{"compound": "TaV2Mo5", "space_group": "I4/mmm, No. 139", "method": "DFT-PBEsol", "softest optical mode frequency at q = 0 (negative if unstable) [cm^-1]": 145.6}
{"compound": "Ti3Cu2", "space_group": "I4/mmm", "system": "at 4 GPa", "method": "PET-OMAD-S (machine-learned potential)", "softest optical mode frequency at q = 0 (negative if unstable) [cm^-1]": 154.3}